MgY2Te4 (space group C2/m), (010) surface, 8.5 Å film
functional: PBEsol
E_vac − E_VBM: 5.61 eV